First-principles data

Formula & Symmetry & System & Theory & Remark & Result \\
\hline
HfZrC2 & R-3m & (10-14) facet & RPBE & on (10−14), O next to Hf, H to C and Hf & DFT-RPBE H2O dissociation barrier relative to the adsorbed molecule 0.34 eV; transition-state energy E_TS for dissociative adsorption of H2O with the RPBE functional -0.026 eV \\
Y3Ni & Pnma & (010) facet & RPBE & on (010), nearest to Ni and Y & DFT-RPBE H2O dissociation barrier relative to the adsorbed molecule 0.23 eV; transition-state energy E_TS for dissociative adsorption of H2O with the RPBE functional -0.49 eV; dissociative chemisorption energy of H2O with fragments on neighbouring sites at the RPBE level -2.51 eV \\
L12 TiPt3 & Pm-3m & (111) surface & RPBE & on (111), O next to Ti, H to Pt and Ti & DFT-RPBE H2O dissociation barrier relative to the adsorbed molecule 0.52 eV; transition-state energy E_TS for dissociative adsorption of H2O with the RPBE functional -0.016 eV \\
HfSn2 & P6222 & (11-21) surface & RPBE & on (11−21), next to Hf & DFT-RPBE H2O dissociation barrier relative to the adsorbed molecule 0.57 eV; transition-state energy E_TS for dissociative adsorption of H2O with the RPBE functional -0.057 eV \\
ScAg2In & Fm-3m & (110) facet & RPBE & on (110), O next to Sc, H to Ag and Sc & DFT-RPBE H2O dissociation barrier relative to the adsorbed molecule 0.62 eV; transition-state energy E_TS for dissociative adsorption of H2O with the RPBE functional -0.04 eV; dissociative chemisorption energy of H2O with fragments on neighbouring sites at the RPBE level -1.40 eV \\
ErAgSn & P6_3mc & (10-12) facet & RPBE & on the Sn side of (10−12), O next to Er, H to Er and Sn & DFT-RPBE H2O dissociation barrier relative to the adsorbed molecule 0.29 eV; transition-state energy E_TS for dissociative adsorption of H2O with the RPBE functional -0.489 eV; dissociative chemisorption energy of H2O with fragments on neighbouring sites at the RPBE level -1.88 eV \\
La2Ir3Al5 & Ibam & (010) facet & RPBE & on (010), O next to Al and La, H to Al, Ir and La & DFT-RPBE H2O dissociation barrier relative to the adsorbed molecule 0.44 eV; transition-state energy E_TS for dissociative adsorption of H2O with the RPBE functional -0.043 eV \\
B1 zirconium nitride & - & (100) facet & RPBE & on (100), O next to Zr, H to N and Zr & DFT-RPBE H2O dissociation barrier relative to the adsorbed molecule 0.27 eV; transition-state energy E_TS for dissociative adsorption of H2O with the RPBE functional -0.048 eV \\